Calculated properties

| formula | symmetry | case | theory | remark | result |
|---|---|---|---|---|---|
| orthorhombic Si2N2O | Cmc2_1 | nearest-neighbor N_O–Al_Si pair, charge 0, spin 1, about C1 symmetry, nucleus: N with 2 Si at 1.69 Å and 1 Al at 1.79 Å, 2.89 Å from the atom with the most spin, mean of 2 alike | HSE06 | - | ¹⁴N Fermi contact hyperfine constant 3.40 MHz; axial part b of the ¹⁴N hyperfine interaction (A∥ = a_iso + 2b) 1.50 MHz; Voronoi spin population of the atom 0.051 electrons; l = 0 projected spin population in the atom's PAW sphere 0.003 electrons; p-orbital spin population in the atom's PAW sphere 0.037 electrons |
| AlN | - | nearest-neighbor Zr_Al–Hf_Al pair, charge +1, spin 1/2, about C1 symmetry, nucleus: N with 2 Al at 1.85 to 1.87 Å, 1 Hf at 2.04 Å and 1 Zr at 2.08 Å, 2.08 Å from the atom with the most spin | r2SCAN on HSE06 geometries | in a test radical the isotropic part was over 25% off the all-electron value | ¹⁴N Fermi contact hyperfine constant 2.17 MHz; axial part b of the ¹⁴N hyperfine interaction (A∥ = a_iso + 2b) 2.52 MHz |
| beta-Si3N4 | P6_3/m | Rh_Si, charge 0, spin 1/2, about Cs symmetry, nucleus: N with 3 Si at 1.72 Å, 4.41 Å from the atom with the most spin | HSE06 | - | ¹⁴N Fermi contact hyperfine constant 4.00 MHz; axial part b of the ¹⁴N hyperfine interaction (A∥ = a_iso + 2b) 0.97 MHz; quadrupolar coupling constant CQ for nitrogen-14 -2.19 MHz; EFG asymmetry parameter η 0.21; Voronoi spin population of the atom 0.017 electrons; l = 0 projected spin population in the atom's PAW sphere 0.001 electrons |
| h-BN | P6_3/mmc | nearest-neighbor N_B–Mg_B pair, at the measured lattice, charge 0, spin 1/2, about C1 symmetry, nucleus: N with 1 N at 1.41 Å and 2 B at 1.46 to 1.54 Å, 1.41 Å from the atom with the most spin | r2SCAN on HSE06 geometries | in a test radical the isotropic part was over 25% off the all-electron value | ¹⁴N Fermi contact hyperfine constant 1.35 MHz; axial part b of the ¹⁴N hyperfine interaction (A∥ = a_iso + 2b) 4.32 MHz |
| GaN | - | nearest-neighbor Vac_Ga–Mn_Ga pair, charge 0, spin 5/2, about Cs symmetry, nucleus: N with 3 Ga at 1.92 to 1.93 Å, 3.86 Å from the atom with the most spin, mean of 2 alike | r2SCAN on HSE06 geometries | may be spin-contaminated; in a test radical the isotropic part was over 25% off the all-electron value | ¹⁴N Fermi contact hyperfine constant 11.7 MHz; axial part b of the ¹⁴N hyperfine interaction (A∥ = a_iso + 2b) 7.19 MHz |
| monoclinic HfO2 | - | nearest-neighbor Y_Hf–N_O pair, charge -1, spin 1/2, on the O site with 4 Hf at a mean 2.20 Å, about C1 symmetry, nucleus: N with 3 Hf at 2.15 to 2.22 Å and 1 Y at 2.45 Å, part of the defect and with the most spin | PBEsol on HSE06 geometries | this charge is never the stable one | ¹⁴N Fermi contact hyperfine constant 14.5 MHz; axial part b of the ¹⁴N hyperfine interaction (A∥ = a_iso + 2b) 31.5 MHz; quadrupolar coupling constant CQ for nitrogen-14 5.37 MHz; Voronoi spin population of the atom 0.712 electrons |
| anatase TiO2 | I41/amd | N on O's site next to N on O's site, charge +1, spin 1/2, about Cs symmetry, nucleus: N with 1 N at 1.31 Å and 2 Ti at 1.90 to 1.93 Å, part of the defect, 1.31 Å from the atom with the most spin | HSE06 | this charge is never the stable one | ¹⁴N Fermi contact hyperfine constant 11.3 MHz; axial part b of the ¹⁴N hyperfine interaction (A∥ = a_iso + 2b) 16.8 MHz; quadrupolar coupling constant CQ for nitrogen-14 -2.79 MHz; EFG asymmetry parameter η 0.49; Voronoi spin population of the atom 0.325 electrons; l = 0 projected spin population in the atom's PAW sphere 0.008 electrons |
| monoclinic ZrO2 | - | nearest-neighbor N_O–N_O pair, charge -1, spin 1/2, on the O site with 4 Zr at a mean 2.21 Å and the O site with 4 Zr at a mean 2.21 Å, about Ci symmetry, nucleus: N with 4 Zr at 2.12 to 2.27 Å, part of the defect and with the most spin, mean of 2 alike | DD-PBE0 on HSE06 geometries | this charge is never the stable one | ¹⁴N Fermi contact hyperfine constant 15.5 MHz; axial part b of the ¹⁴N hyperfine interaction (A∥ = a_iso + 2b) 20.2 MHz; quadrupolar coupling constant CQ for nitrogen-14 3.64 MHz; Voronoi spin population of the atom 0.424 electrons |